MnNiSc$_2$ [#123]; DFT-PBEsol; C12: 66.68 GPa; C13: 66.72 GPa; C33: 99.82 GPa; C44: 60.16 GPa; largest local magnetic moment (spin contribution): 2.040 Bohr magnetons; polycrystalline Poisson's ratio ν (Hill average): 0.270
Ag$_4$BiIn [#216]; hybrid DFT (HSE06); C12: 61.04 GPa
HfMnPd [#107]; DFT (r2SCAN) (remark: not the ground state); C12: 106.4 GPa; C13: 107.3 GPa; C33: 172.4 GPa; C44: 70.54 GPa; largest local magnetic moment (spin contribution): 3.876 Bohr magnetons; polycrystalline Poisson's ratio ν (Hill average): 0.316
ReFe2Al [F-43m], on the lattice of MnFe2Al; DFT-PBEsol; C12: 245.0 GPa; C44: 162.1 GPa; largest local magnetic moment (spin contribution): 1.739 Bohr magnetons; polycrystalline Poisson's ratio ν (Hill average): 0.347
L12 Fe$_3$Ga; DFT (r2SCAN); C12: 160.2 GPa; C44: 128.2 GPa; largest local magnetic moment (spin contribution): 2.553 Bohr magnetons; polycrystalline Poisson's ratio ν (Hill average): 0.348 [observed: Fe3Ga (Fm-3m): ordered moment = 1.5 μB (for Fe, 298 K, site A)]
Co [#166]; DFT (r2SCAN); C12: 203.5 GPa; C13: 115.6 GPa; C33: 405.4 GPa; C44: 90.14 GPa; largest local magnetic moment (spin contribution): 1.869 Bohr magnetons; polycrystalline Poisson's ratio ν (Hill average): 0.318 [observed: Co (fcc + hcp): Poisson's ratio = 0.32 (polycrystal, cast, mixed 33% fcc and 67% hcp); Co (phase not stated): ordered moment = 1.71 μB (for Co, net of 3d and 4s parts, neutron diffraction)]
MnNSSc [#123]; DFT-PBEsol; C12: 81.33 GPa; C13: 38.38 GPa; C33: 229.2 GPa; C44: 56.44 GPa; largest local magnetic moment (spin contribution): 3.374 Bohr magnetons; polycrystalline Poisson's ratio ν (Hill average): 0.217
CrIr [#123], using the VIr cell parameters; GAM; C12: -111.1 GPa; C13: 113.5 GPa; C33: 295.7 GPa; C44: 185.0 GPa; largest local magnetic moment (spin contribution): 2.395 Bohr magnetons; polycrystalline Poisson's ratio ν (Hill average): 0.116